{"compound": "ordered Sn0.25Si0.75C", "space_group": "P-43m", "system": "biaxially strained by -1% in the (111) plane", "method": "DFT (PBEsol)", "a [Å]": 4.498, "ρ_calc [g/cm3]": 4.582, "mean NN distance [Å]": 1.924, "shortest Si nearest-neighbour distance [Å]": 1.900, "longest Si–neighbour distance in the first coordination sphere [Å]": 1.914, "lattice strain perpendicular to the (111) planes [%]": 0.318}
{"compound": "ordered Ge0.5Si2.5N4", "space_group": "I-4", "system": "biaxially strained by -0.8% in the (001) plane", "method": "DFT (PBEsol)", "a [Å]": 6.448, "length of lattice vector c [Å]": 6.605, "ρ_calc [g/cm3]": 3.931, "mean NN distance [Å]": 1.745, "shortest Si nearest-neighbour distance [Å]": 1.728, "longest Si–neighbour distance in the first coordination sphere [Å]": 1.760}
{"compound": "SnZnFe4W2", "space_group": "R-3m", "system": "FM state", "method": "DFT (PBE)", "a [Å]": 4.209, "length of lattice vector c [Å]": 20.89, "ρ_calc [g/cm3]": 12.04, "mean NN distance [Å]": 2.501}
{"compound": "ordered ZrSe0.5Te1.5", "space_group": "P3m1", "method": "rVV10", "a [Å]": 3.912, "length of lattice vector c [Å]": 27.45, "ρ_calc [g/cm3]": 5.880, "mean NN distance [Å]": 2.882, "shortest Zr nearest-neighbour distance [Å]": 2.739, "longest Zr–neighbour distance in the first coordination sphere [Å]": 2.989}
{"compound": "ordered Na0.5Li0.5CrF4", "space_group": "Immm", "method": "DFT (PBEsol)", "a [Å]": 6.055, "b lattice parameter [Å]": 6.562, "length of lattice vector c [Å]": 7.147, "ρ_calc [g/cm3]": 3.344, "mean NN distance [Å]": 1.929}
{"compound": "ordered Sn0.1Si0.4Ge0.5", "space_group": "Cm", "method": "DFT (PBE)", "a [Å]": 13.38, "b lattice parameter [Å]": 4.037, "length of lattice vector c [Å]": 9.894, "ρ_calc [g/cm3]": 4.238, "mean NN distance [Å]": 2.441, "conventional unit cell angle β [degrees]": 119.4}
{"compound": "niobium dioxide (NbO2)", "space_group": "Pbca", "system": "biaxially strained by -1% in the (001) plane", "method": "DFT (PBE)", "a [Å]": 4.962, "b lattice parameter [Å]": 5.263, "length of lattice vector c [Å]": 9.946, "ρ_calc [g/cm3]": 6.387, "mean NN distance [Å]": 2.053, "shortest O nearest-neighbour distance [Å]": 2.025, "experiment": "unstrained NbO2 (tetragonal, I41/a): density 5.9 g/cm³ (theoretical density)"}
{"compound": "NiPtCoFe", "space_group": "Pmmm", "system": "-0.8% [001] uniaxial strain", "method": "DFT (PBEsol)", "a [Å]": 3.596, "b lattice parameter [Å]": 3.617, "length of lattice vector c [Å]": 3.653, "ρ_calc [g/cm3]": 12.88, "mean NN distance [Å]": 2.550, "shortest Co nearest-neighbour distance [Å]": 2.550}